formula & system & functional & mean r(Al–O) [Å] & mean r(Al–C) [Å] & mean r(Al–N) [Å] & shortest intermolecular hydrogen–hydrogen contact distance [Å] & shortest non-bonded C...H distance between molecules [Å] & shortest intermolecular carbon–carbon contact distance [Å] \\
\hline
solid Al2(C11H23NO3)2(Me)2 (C11H23NO3 has SMILES COCCN(CC(C)(C)[O-])CC(C)(C)[O-]) & crystal of discrete molecules packed in P-1, 1 f.u. in the primitive cell & rev-vdW-DF2 & 1.855 & 1.987 & 2.296 & 2.18 & 2.85 & 3.49 \\